First-principles data

Calculations on the Σ3 (552)/(112) asymmetric tilt grain boundary about [11̄0] in IrAl (CsCl structure) with r2SCAN yield a radius of the largest interstitial hole, to the nearest nucleus of 2.15 Å. Calculations on gaseous ZrCl3(SMe) (name: trichloro(methanethiolato)zirconium) with ωB97X-D3(BJ) yield a shortest Zr-Cl distance (center to ligand) of 2.315 Å, a longest Zr-Cl distance (center to ligand) of 2.334 Å, a Zr-S distance of 2.365 Å, a smallest Cl-Zr-Cl angle of 110 degrees, a largest Cl-Zr-Cl angle of 111 degrees and a smallest Cl-Zr-S angle of 106 degrees. With transition-state theory on rev-vdW-DF2//r²SCAN+rVV10, we obtain for the reaction O-H* + Ru(EtCp)2 → O-Ru(EtCp)* + EtCpH (Ru(EtCp)2 = bis(ethylcyclopentadienyl)ruthenium) on OH- and NH-terminated β-Si₃N₄(0001) (6.0 OH/nm², 6.0 NH/nm²) (1.50 nm² supercell, gas pressure 10 Pa) (remark: not checked against measurements; the slab has a lower form) a Arrhenius activation energy of desorption of the gaseous product (250 °C) of 1.13 eV and a log10 of the rate constant of desorption of the gaseous product in s⁻¹ (250 °C) of 8.8. With harmonic transition-state theory on RPBE//rev-vdW-DF2, we obtain for surface decomposition of Si₂H₆* to SiH₃SiH₂* + H* on the Si termination of Mo₃Si(110) (remark: the barrier may be too low, as DFT didn't follow the whole path) a log10 of the reaction probability per collision from the gas (300 °C) of 0.0. With RPBE//r²SCAN+rVV10, we obtain for the removal of one surface atom as TiF4(g) on TiN(100), bare before modification, with each of 8.4 N per nm² replaced by 3 F (periodic surface cell, 0.71 nm² in area) (remark: not checked against measurements; a rebuilt layer, which a real surface needn't reach; an upper bound) a removal energy (at the easiest site found, with any ligands taken from the surface) of 0.50 eV. Calculations on substitutional Mg at a site 2.2 Å below the Ti(0001) surface with r²SCAN+rVV10 on rescaled rev-vdW-DF2 geometries (remark: the same calculation in rev-vdW-DF2 missed its lab check on pure metals; magnetic, but relaxed without spin; reference state: magnetic, but relaxed without spin) yield a segregation energy (from the like site 4.5 Å deep, negative if this site is favored) of 0.27 eV. With scalar-relativistic r²SCAN, we obtain for an isolated pair of neutral Li and Ti atoms (lowest electronic state found, relative to the separate atoms) (remark: not checked against measurements) an interaction energy (0.07 Å apart) of 8449.0 eV, an interaction energy (0.1 Å apart) of 5010.1 eV, an interaction energy (0.125 Å apart) of 3537.8 eV, an interaction energy (0.15 Å apart) of 2630.9 eV, an interaction energy (0.2 Å apart) of 1595.3 eV and an interaction energy (0.25 Å apart) of 1030.0 eV. Calculations on LuAg₂ (space group I4/mmm) (r²SCAN geometry) with HSE06 + Boltzmann transport with a constant relaxation time (remark: the same calculation in r2SCAN missed its lab check on Hall coefficients for a constant mean free path) yield an ordinary weak-field Hall coefficient at 295 K (negative if electron-like) (field along a) of -3.72 ×10⁻¹⁰ m³/C, an ordinary weak-field Hall coefficient at 295 K (negative if electron-like) (field along c) of 0.704 ×10⁻¹⁰ m³/C and an ordinary weak-field Hall coefficient at 295 K (negative if electron-like) (averaged over directions) of -2.25 ×10⁻¹⁰ m³/C. Calculations on the germanium interstitial (Geᵢ) in Si (spin state with total moment 0 μB for defect charge +2 and 1 μB for defect charge +1) with DD-r²SCAN + one-dimensional multiphonon theory with HSE06 coupling (remark: one charge is never the lowest (negative U); other routes probably dominate; such values missed their lab check badly, and real capture can be far faster) yield a direct multiphonon capture cross-section at 300 K (hole capture at charge +1) of 1.7e-19 cm². With r²SCAN on HSE06 geometries, we obtain for the complex formed by nitrogen at the oxygen position and boron at the silicon position (NO–BSi) in alpha-quartz SiO₂ (charge 0, spin 1, about C1 symmetry, nucleus: O with 2 Si at 1.59 to 1.62 Å, 2.63 Å from the atom with the most spin) (remark: the ground state is unsure; HSE06, which gave the structure, may spread the hole too far; in a test radical the isotropic part was over 25% off the all-electron value) an isotropic ¹⁷O hyperfine coupling a of -8.06 MHz and an axial ¹⁷O hyperfine coupling b (A∥ = a + 2b) of -2.77 MHz. With r²SCAN+rVV10, we obtain for FC6H4NH2 adsorbed on pristine Cu(111) (0.88 nm² of surface per supercell) a change in the cell's dipole moment on adsorption (positive if its positive end points outward) of 0.53 e Å, a change in work function on adsorption of -1.07 eV, a zero-point correction to the adsorption energy of 0.03 eV and a harmonic entropy of adsorption (250 °C, 1 bar) of -178 J/(mol K). Calculations on the aqueous conversion of [Ga(CH3N5)(OH)2(H2O)3]⁺ (octahedral, singlet, ligand bound by 1 ring N, protonated at ring N) to [Ga(CH2N5)(OH)(H2O)4]⁺ (octahedral, singlet, ligand bound by 1 ring N) (balanced by liquid water; ligand, in any protonation state: 5-aminotetrazolate) with ωB97M-V/SMD//B3LYP-D4 with no outer waters (remark: not checked against measurements) yield a standard Gibbs energy change at 25 °C of 2.3 kJ/mol. Calculations on an In atom (bonded to 4 O at 2.04 to 2.16 Å) in amorphous In-Ga oxide (In:Ga = 2:1) (defect-free, quenched sample 2) with r²SCAN with semicore states (remark: such values missed their lab check, which had only other elements; a learned potential made the glass) yield a quadrupole coupling C_Q of ¹¹⁵In of 283 MHz. Calculations on the CHCHCHC adsorbate on the Al/Sc-terminated Al₃Sc(111) facet with RPBE//rev-vdW-DF2 (remark: the same calculation in rev-vdW-DF2 missed its lab check) yield a formation energy (against CH4(g) and H2(g)) of 5.60 eV. With rev-vdW-DF2, we obtain for a single rhodium adatom on the clean (001) face of tetragonal W₂N isostructural with β-Mo₂N (remark: the surface is metastable, as it has a lower form) a distance to the nearest N atom (at the easiest hop's saddle) of 1.98 Å, a height above the clean surface's outermost atom (at the easiest hop's saddle) of 1.51 Å, a Bader charge (at the easiest hop's saddle) of -0.30 e and a magnitude of its Hirshfeld spin moment (at the easiest hop's saddle) of 0.00 μB. Calculations on O diffusion in θ-CuAl₂ toward the Al-terminated (001) surface (O coverage 5.5 atoms/nm² (4 per cell), most weakly bound atom moving from its most stable subsurface site (depth ≤ 2.15 Å) to its most stable surface site, the rest staying adsorbed) with r²SCAN+rVV10 on rescaled rev-vdW-DF2 geometries (remark: not checked against measurements) yield an overall barrier (without zero-point energy) of 1.03 eV. Calculations on the Ar–Y pair (neutral atoms, isolated) (lowest-energy state found, classical scattering from the repulsive branch, as a function of c.m. collision energy) with scalar-relativistic MP2 (remark: not checked against measurements) yield a momentum-transfer cross section (at 100 eV) of 4.40 Å², a momentum-transfer cross section (at 300 eV) of 2.54 Å², a momentum-transfer cross section (at 1000 eV) of 1.23 Å² and a momentum-transfer cross section (at 3000 eV) of 0.585 Å². With r²SCAN with HSE06 band edges, we obtain for P on O's site in tetragonal BaTiO3 (space group P4mm) (on the 1b site with 2 Ti neighbours at a mean 2.05 Å) (remark: the perfect host is probably unstable at 0 K; this method missed its lab check on levels) a zero phonon line (hole capture at charge -1) of 2.24 eV, a relaxation energy (hole capture at charge -1) of 0.77 eV, a mean phonon energy (hole capture at charge -1) of 62 meV, a lower bound on the Huang Rhys factor (hole capture at charge -1) of 12.3, a classical barrier to nonradiative capture (hole capture at charge -1) of 0.71 eV and an emission width at 300 K (hole capture at charge -1) of 0.56 eV. Calculations on interstitial H in amorphous In-Ga oxide (In:Ga = 1:2) (180-atom sample no. 8, Fermi level at the conduction band minimum, against ½H2) with HSE06 (remark: a learned potential made the glass; the activation energy is too high, to judge by measurements) yield a lowest formation energy plus long-range migration barrier (charge +1) of 0.72 eV. With r²SCAN-D4//ωB97X-D3(BJ), we obtain for the dissociation of an isolated TiF(NH₂) molecule into Ti(NH₂) and F⁻ upon capture of a free electron (remark: not checked against measurements) a thermochemical threshold energy at 0 K of 3.24 eV. With ωB97M-V without VV10//ωB97X-D3(BJ), we obtain for gaseous Ge(OEt)3 (name: triethoxogermanium) a dipole moment of 0.44 D. With PBE0-D3(BJ)//ωB97X-D3(BJ), we obtain for the dissociative (e,2e) reaction of gas-phase AlHBr leading to neutral AlH and the Br⁺ ion (remark: not checked against measurements) a thermochemical threshold energy at 0 K of 14.87 eV. With B3LYP-D4/C-PCM with no outer waters, we obtain for aqueous [As(HO2)3(OH)3]⁻ (octahedral, singlet, ligand bound by 3 O, protonated at O ×3; ligand, in any protonation state: peroxide) a highest harmonic wavenumber of 3707 cm-1. With LAK on r²SCAN geometries, we obtain for a Zn atom (bonded to 4 O at 1.96 to 2.11 Å) in amorphous oxide with a metal composition of In:Ga:Zn = 1:1:2 (sample 6, generated by quenching, no defect introduced) (remark: such values missed their lab check; a learned potential made the glass) a quadrupole coupling C_Q of ⁶⁷Zn of 26.6 MHz.